half-Heusler NiHfSi, temperature: 300 / Boltzmann equation in r2SCAN / isotropic average of the lattice thermal conductivity at 300 K at the r2SCAN level 30.0 W/(m·K) / minimum principal component of κph(300 K) from the BTE at the r²SCAN level 29.96 W/(m·K) / κL,max/κL,min at 300 K (r2SCAN, BTE) 1.00 / average frequency-normalised phonon linewidth at 300 K (Boltzmann transport, r2SCAN) 0.46 % / fraction of the phonon thermal conductivity carried by interband tunneling at 300 K (r2SCAN BTE) 0.13 %
Be2GeO4 in I-4 / r2SCAN meta-GGA / heat of formation -2.41 eV atom⁻¹
Sn2In4Cd2Mn in C2/m / r2SCAN meta-GGA / average volume per atom 25.5 Å³/atom
Zr2MgB4C in R-3m / r2SCAN meta-GGA / ρ_calc 5.01 g/cc / decomposition energy (negative if stable) 154 meV per atom / cohesive energy of the solid 6.33 eV atom⁻¹ / electronic DOS g(EF) 0.16 per eV per atom
TcOsGa2AlGe in C2, (11-1) surface / r2SCAN meta-GGA (remark: may be polar) / E_surf 1.75 J/m2
calcium metaniobate in P-3 / r2SCAN meta-GGA / decomposition energy (negative if stable) 36 meV per atom
In2Hg2Se5 in C2, bands: hse06, direction: fastest, kelvin: 300, field: 20, length: 50 / ensemble Monte Carlo (on r2SCAN's valleys corrected by HSE06) / average electron velocity over the first 50 nm at 20 kV/cm 1.38 10⁷ cm/s / Monte Carlo electron mobility along the field 1100 cm²/(V s)
Al2HgTe4(10-1) in Pc / r2SCAN+rVV10 / E_surf 0.45 J/m2
NbTi6CN6 in R3m / r2SCAN meta-GGA / heat of formation -1.73 eV atom⁻¹
Ta8MoGa2Sn in Cccm / DFT (PBEsol) / magnetic moment per atom 0.00 μ_B/atom
open-framework silicon (Si24) / DD-r2SCANH / calculated E_gap 1.06 eV; vs observed: band gap 1.3 eV (open-framework Si24, quasidirect)
Sn3Ca in Pm-3m / r2SCAN meta-GGA / magnetic moment per atom 0.00 μ_B/atom
YLa3O6 in R-3 / r2SCAN meta-GGA / ρ_calc 5.71 g/cc / decomposition energy (negative if stable) 4 meV per atom / cohesive energy of the solid 7.02 eV atom⁻¹
Al3V8B11O33 in R32 / r2SCAN meta-GGA / ρ_calc 3.93 g/cc / decomposition energy (negative if stable) 24 meV per atom / cohesive energy of the solid 6.52 eV atom⁻¹
Bi2O5(31-1) in C2/c / r2SCAN+rVV10 / electron work function 6.30 eV
GaAuZr in F-43m / HSEsol / heat of formation -0.65 eV atom⁻¹
Al3Li2KAsP3 in Imm2 / r2SCAN+rVV10 / incompressibility 48 GPa
Zn2HgK2GeTe6 in C2/c / r2SCAN meta-GGA / magnetic moment per atom 0.00 μ_B/atom
TmYO4 in Cm / r2SCAN meta-GGA / ρ_calc 7.12 g/cc / decomposition energy (negative if stable) 9 meV per atom
Ni2TaTe2 in Pnma / r2SCAN meta-GGA / magnetic moment per atom 0.00 μ_B/atom
Ba2RbSiO4F in I4/mcm / r2SCAN meta-GGA / heat of formation -3.14 eV atom⁻¹
Ta3B2 in P4/mbm / r2SCAN meta-GGA / Fermi velocity (RMS average) 6.66 10⁵ m/s / a-axis plasma frequency 4.32 eV / plasma frequency along the b axis 4.32 eV / plasma frequency for light polarized along c 5.50 eV
Cu3SiH in Pm-3m, spin-orbit: if heavy / r2SCAN meta-GGA / logarithmic moment ω_log of the Eliashberg spectral function at the r2SCAN level, after any spin-orbit correction 20.7 meV / clean-limit London penetration depth (r2SCAN, with any spin-orbit correction) 35 nm / clean-limit coherence length (r2SCAN, with any SOC correction) 356 nm / r2SCAN Fermi-surface spread of the superconducting gap Δk, including any spin-orbit correction 70 % / λep⟨(ħω)²⟩ in r²SCAN, including any correction for spin–orbit coupling 1039 meV²
TiGeO3 in R-3 / r2SCANh / calculated smallest direct band-gap energy Eg,dir 2.31 eV / calculated Eg^SOC 1.89 eV / ρ_calc 3.84 g/cc / decomposition energy (negative if stable) 109 meV per atom